First-principles data

Task: estimate the r2SCAN shifted to the HSE06 gap result for B2 Ca1 O6 Ru1 in R-3, #148.
Answer: E_onset (direct absorption, α = 10/μm) 3.59 eV

Task: estimate the HSE06 + SOC result for Mo2 Se6 W1 in P3m1, #156.
Answer: S (undoped, 600 K) 87 uV/K

Q: What does r2SCAN + SOC give for SrCuScSeS2 in Cmcm (remark: The undoped crystal's own electrons and holes change the coefficient by 10 μV/K or more up to 10¹⁸ per cm³ at 900 K, and the second set's often at heavier doping and lower temperature too. Those values hang on the gap, and on giving electrons and holes the same relaxation time. r2SCAN usually makes a gap too narrow. HSE06 gives these bands a gap of 1.68 eV)?
A: The S (undoped, 900 K) is -6 uV/K.

Q: What does r2SCAN + SOC give for Ca1 Mn1 Se3 Sr1 in Cmcm, #63?
A: The orbital moment of Mn with magnetisation in the [1 0.02 0] direction is 0.019 Bohr magnetons and the orbital moment of Mn with magnetisation in the [−0.18 1 0] direction is 0.017 Bohr magnetons.

Task: estimate the r2SCAN + SOC result for Fe4CoB2P in I4/mcm.
Answer: m_orb(B) for M ∥ a -0.002 Bohr magnetons and m_orb(P) for M ∥ a -0.001 Bohr magnetons

Q: What does r2SCAN shifted to the HSE06 gap give for ordered Rb0.5K0.5O3 in C2/m, #12?
A: The real part of the complex refractive index at 589 nm is 1.38 and the direct absorption coefficient at 589 nm is 8.9 per μm.

Task: estimate the r2SCAN with HSE06 band edges result for Al on Ge's site in Ba2ZnGe2O7 in P-421m (in the growth that favours it most).
Answer: formation energy at the VBM for charge state 0 1.65 eV and formation energy at the VBM for charge state -1 3.29 eV

Q: What does r2SCAN meta-GGA give for Cu5 Pt1 in Cm, #8?
A: The principal EFG component Vzz at the Pt site is -15.3 ×10²¹ V/m² and the Pt quadrupolar asymmetry parameter ηQ is 0.28.

Q: What does r2SCAN with HSE06 band edges give for Pb on Bi's site in Bi2Al4O9 in Pbam (in the growth that favours it most)?
A: The formation energy at the VBM for charge state +1 is 0.45 eV.

Task: estimate the r2SCAN meta-GGA result for Ba2 Hf1 Ir1 O6 in Fm-3m, #225.
Answer: magnitude of the spin contribution to the iridium magnetic moment in the presence of SOC 0.07 Bohr magnetons and net μ_spin (SOC) 0.15 μB per formula unit

Task: estimate the r2SCAN meta-GGA result for Mg2Si2As3P in C2.
Answer: root-mean-square displacement of Mg along one axis at 298 K 0.112 angstrom, root-mean-square displacement of Si along one axis at 298 K 0.086 angstrom, root-mean-square displacement of As along one axis at 298 K 0.092 angstrom and root-mean-square displacement of P along one axis at 298 K 0.091 angstrom

Task: estimate the r2SCAN with HSE06 band edges result for the point defect Nd_Ba in Ba1 C4 Mg3 O12 in R32, #155 (in the growth environment that most promotes this defect) (remark: further charges may be stable).
Answer: formation energy at the VBM for charge state +1 -3.20 eV, formation energy at the VBM for charge state 0 1.97 eV, formation energy at the VBM for charge state -1 6.98 eV, formation energy at the VBM for charge state -2 12.87 eV and formation energy at the VBM for charge state -3 19.13 eV

Q: What does r2SCAN + SOC give for In1 P5 in Pmc21, #26 (remark: The undoped crystal's own electrons and holes change the coefficient by 10 μV/K or more up to 10¹⁸ per cm³ at 600 K and up to 10¹⁹ at 900 K, and the second set's often at heavier doping and lower temperature too. Those values hang on the gap, and on giving electrons and holes the same relaxation time. r2SCAN usually makes a gap too narrow. HSE06 gives these bands a gap of 0.90 eV)?
A: The c-axis Seebeck coefficient αc (undoped, T = 900 K) is 3 uV/K.

Task: estimate the r2SCAN meta-GGA result for Bi2 Ir1 O6 in P42/mnm, #136.
Answer: principal EFG component Vzz at the Ir site 17.4 ×10²¹ V/m² and Ir quadrupolar asymmetry parameter ηQ 0.10

Task: estimate the r2SCAN+rVV10 with HSE06 band edges result for TaAs (001) on Ge4As2Te7 (0001) (remark: this method failed a lab check: a barrier's change between two metals on one substrate).
Answer: electron barrier height 0.08 eV and hole barrier height 0.04 eV

Q: What does HSE06 hybrid DFT give for substitutional vanadium on the Ge site in Ag2 Ge1 S2 Te1 in Imm2, #44?
A: The trap level Et − Ev (0/1-) is 0.48 eV and the trap depth Ec − Et (0/1-) is 0.50 eV.

Q: What does r2SCAN meta-GGA give for Ag1 H6 Ir1 Rb2 in P-3m1, #164?
A: The Ir NQCC (absolute value) is 178 MHz and the highest pure quadrupole resonance frequency of iridium is 89.2 MHz.

Task: estimate the r2SCAN meta-GGA result for Zr3CoCu2 in Cmmm.
Answer: mean spins by Hirshfeld partitioning (Co) 1.43 μB

Task: estimate the r2SCAN+rVV10 shifted to the HSE06 gap result for C30H38N6O2 in P-1, #2.
Answer: real part of the complex refractive index at 589 nm 1.24

Task: estimate the r2SCAN + SOC result for electrons in Ba3Sn2 in P43212 (remark: The undoped crystal's own electrons and holes change the coefficient by 10 μV/K or more up to 10¹⁹ per cm³ at 600 K and up to 10²⁰ at 900 K, and the second set's often at heavier doping and lower temperature too. Those values hang on the gap, and on giving electrons and holes the same relaxation time. r2SCAN usually makes a gap too narrow. HSE06 gives these bands a gap of 0.71 eV).
Answer: maximum power factor per unit relaxation time (PF/τ) at 300 K 8.9 ×10¹⁰ W/(m K² s), maximum power factor per unit relaxation time (PF/τ) at 600 K 13 ×10¹⁰ W/(m K² s) and maximum power factor per unit relaxation time (PF/τ) at 900 K 16 ×10¹⁰ W/(m K² s)

Task: estimate the HSE06 hybrid DFT result for Li4 Mg1 Mn1 O6 in C2, #5.
Answer: calculated Eg 0.2 eV

Q: What does r2SCAN + SOC give for As2 Ba1 Ni6 in P4/mmm, #123?
A: The magnetic anisotropy energy density is -0.59 MJ/m³ and the magnetocrystalline anisotropy energy is -0.53 meV per magnetic atom.

Task: estimate the r2SCAN meta-GGA result for V3Cr2Al2 in R-3m.
Answer: spin-wave stiffness constant D 4640 meV Å² and exchange stiffness 24 pJ/m

Task: estimate the r2SCAN meta-GGA result for the 189Os Mössbauer resonance in Ge6 Os7 Sc4 in Im-3m, #229.
Answer: average Mössbauer isomer shift with respect to the iridium-189 source -0.01 mm/s

Q: What does r2SCAN + SOC give for Ir1 Mn3 Ti4 in Pmmm, #47?
A: The magnetic anisotropy energy density is 0.18 MJ/m³ and the magnetocrystalline anisotropy energy is 0.042 meV per magnetic atom.

Q: What does r2SCAN meta-GGA give for Bi1 O19 Ta7 in P-6c2, #188 (300 K)?
A: The frequency at which the normalised accumulated lattice thermal conductivity reaches 50% is 64 cm^-1.

Q: What does r2SCAN meta-GGA give for Cl4 Cs2 I2 Ir1 in I4/mmm, #139?
A: The Curie temperature (Tc) is 75 K, the T_MFA is 104 K, the Weiss temperature θW is 104 K, the spin-wave stiffness constant D is 362 meV Å² and the exchange stiffness is 0.51 pJ/m.

Q: What does r2SCAN + SOC give for Co2 Hf2 Zn3 in C2/m, #12?
A: The orbital moment of Hf with magnetisation in the [1 0 −0.44] direction is -0.003 Bohr magnetons, the orbital moment of Co with magnetisation in the [1 0 −0.44] direction is 0.063 Bohr magnetons and the μ_orb of Hf (spins ∥ b) is -0.008 Bohr magnetons.

Task: estimate the r2SCAN+rVV10 result for Hg2 Mg1 Te3 in Cc, #9.
Answer: root-mean-square displacement of Mg along one axis at 0 K 0.065 angstrom, root-mean-square displacement of Hg along one axis at 0 K 0.049 angstrom and root-mean-square displacement of Te along one axis at 0 K 0.044 angstrom

Q: What does HSE06 + SOC give for holes in CaPtGe2 in Immm?
A: The Seebeck coefficient at 600 K and a carrier concentration of 1e+18 cm⁻³ is -7 uV/K and the Seebeck coefficient at 600 K and a carrier concentration of 1e+19 cm⁻³ is -7 uV/K.

Q: What does HSE06 + SOC give for ordered Hg0.2Cd0.8Te in R3m, #160?
A: The c-axis Seebeck coefficient αc (undoped, T = 600 K) is -575 uV/K and the c-axis Seebeck coefficient αc (undoped, T = 900 K) is -370 uV/K.

Q: What does GW (G0W0@r2SCAN) give for La1 O2 S1 Sc1 in P4mm, #99?
A: The calculated Eg is 5.0 eV.